First-principles data

Within r²SCAN, Fe₄PtTi (F4̄3m) is found to have an ε_2 at 3 eV excluding the intraband (Drude) term of 16 and an ε_2 at 5 eV excluding the intraband (Drude) term of 7.8.

Within r²SCAN, CuSb₂Zr₆ (P6̄2m) is found to have an ε_2 at 0.5 eV excluding the intraband (Drude) term of 37, an ε_2 at 0.75 eV excluding the intraband (Drude) term of 30, an ε_2 at 1 eV excluding the intraband (Drude) term of 31, an ε_2 at 1.25 eV excluding the intraband (Drude) term of 30, an ε_2 at 1.5 eV excluding the intraband (Drude) term of 26 and an ε_2 at 2 eV excluding the intraband (Drude) term of 21.

Within r²SCAN, Al₅Br₂La₄ (Cmmm) is found to have an ε_2 at 3 eV excluding the intraband (Drude) term of 8.3 and an ε_2 at 5 eV excluding the intraband (Drude) term of 7.6.

B₂Fe₅ (Cmmm) was studied in r²SCAN, where its ε_2 at 0.5 eV excluding the intraband (Drude) term equals 66, its ε_2 at 0.75 eV excluding the intraband (Drude) term equals 45, its ε_2 at 1 eV excluding the intraband (Drude) term equals 36, its ε_2 at 1.25 eV excluding the intraband (Drude) term equals 30, its ε_2 at 1.5 eV excluding the intraband (Drude) term equals 26 and its ε_2 at 2 eV excluding the intraband (Drude) term equals 25.

Within r²SCAN, CaMg₅ (Cmmm) is found to have an ε_2 at 0.5 eV excluding the intraband (Drude) term of 110, an ε_2 at 0.75 eV excluding the intraband (Drude) term of 56, an ε_2 at 1 eV excluding the intraband (Drude) term of 35, an ε_2 at 1.25 eV excluding the intraband (Drude) term of 25, an ε_2 at 1.5 eV excluding the intraband (Drude) term of 17 and an ε_2 at 2 eV excluding the intraband (Drude) term of 8.6.

Ba₃CaPt₈ (R3m) was studied in r²SCAN, where its ε_2 at 3 eV excluding the intraband (Drude) term equals 9.6 and its ε_2 at 5 eV excluding the intraband (Drude) term equals 7.5.

Within r²SCAN, Ca2Ni5Zn12 (R-3m) is found to have an ε_2 at 0.5 eV excluding the intraband (Drude) term of 117, an ε_2 at 0.75 eV excluding the intraband (Drude) term of 65, an ε_2 at 1 eV excluding the intraband (Drude) term of 39, an ε_2 at 1.25 eV excluding the intraband (Drude) term of 32, an ε_2 at 1.5 eV excluding the intraband (Drude) term of 23 and an ε_2 at 2 eV excluding the intraband (Drude) term of 16.

Within r²SCAN, AgK₂ (P6/mmm) is found to have an ε_2 at 3 eV excluding the intraband (Drude) term of 2.3 and an ε_2 at 5 eV excluding the intraband (Drude) term of 1.5.

Within r²SCAN, Ga₈Mg₃Sr₃ (Immm) is found to have an ε_2 at 0.5 eV excluding the intraband (Drude) term of 53, an ε_2 at 0.75 eV excluding the intraband (Drude) term of 28, an ε_2 at 1 eV excluding the intraband (Drude) term of 18, an ε_2 at 1.25 eV excluding the intraband (Drude) term of 23, an ε_2 at 1.5 eV excluding the intraband (Drude) term of 37 and an ε_2 at 2 eV excluding the intraband (Drude) term of 29.

BCa₂InPd₆ (C2/m) was studied in r²SCAN, where its ε_2 at 0.5 eV excluding the intraband (Drude) term equals 35, its ε_2 at 0.75 eV excluding the intraband (Drude) term equals 30, its ε_2 at 1 eV excluding the intraband (Drude) term equals 26, its ε_2 at 1.25 eV excluding the intraband (Drude) term equals 23, its ε_2 at 1.5 eV excluding the intraband (Drude) term equals 17 and its ε_2 at 2 eV excluding the intraband (Drude) term equals 22.

Within r²SCAN, MoPtRhRu (Pmmm) is found to have an ε_2 at 0.5 eV excluding the intraband (Drude) term of 85, an ε_2 at 0.75 eV excluding the intraband (Drude) term of 76, an ε_2 at 1 eV excluding the intraband (Drude) term of 80, an ε_2 at 1.25 eV excluding the intraband (Drude) term of 62, an ε_2 at 1.5 eV excluding the intraband (Drude) term of 56 and an ε_2 at 2 eV excluding the intraband (Drude) term of 48.

Within r²SCAN, Nb₆NiRu₅ (C2/m) is found to have an ε_2 at 0.5 eV excluding the intraband (Drude) term of 107, an ε_2 at 0.75 eV excluding the intraband (Drude) term of 60, an ε_2 at 1 eV excluding the intraband (Drude) term of 46, an ε_2 at 1.25 eV excluding the intraband (Drude) term of 42, an ε_2 at 1.5 eV excluding the intraband (Drude) term of 42 and an ε_2 at 2 eV excluding the intraband (Drude) term of 37.